Computed values

[PET-OMat-S (machine-learned potential)] ordered Hg0.375Zn0.625S0.625Se0.375 (space group P3m1), neutral Se vacancy (next to 4 Zn), 48-atom host supercell, chemical potentials taken from the elemental phases: defect formation energy = 3.37 eV
[r²SCAN+D3(BJ)-ATM] Hg2Zn5Se2Te5 (space group P1), neutral Hg vacancy (next to 1 Se and 3 Te), 28-atom cell, from the pure elements: defect formation energy = 1.55 eV
[TM] β-potassium silyl (space group Pnma), neutral native H interstitial, 40-atom host supercell, chemical potentials taken from the elemental phases (remark: doubtful: it includes the strain energy of another functional's geometry): defect formation energy = 0.77 eV
[r²SCAN+rVV10] CsCuZrSe3 (space group Cmcm), neutral Cu-on-Se antisite defect (4-fold site), 36-atom host supercell, chemical potentials taken from the elemental phases: defect formation energy = 4.04 eV